crystal; symmetry; system; method; result
trigonal In2AlPSb2; P3m1, No. 156; In_Al^{0} defect, supercell size: 24 atoms, reference: pure elements; PET-OMat-S (machine-learned potential); formation energy -0.1 eV
orthorhombic Sr3CaAs2H2; Fmmm, No. 69; -; MACE-MPA-0 (machine-learned potential); formation energy -0.9 eV per atom